SrAl2Sb2O7(11-20) surface in R32
functional: band alignment in G0W0 (on r²SCAN's bands)
G₀W₀ ionisation potential (IP): 7.74 eV
EA (G0W0): 2.18 eV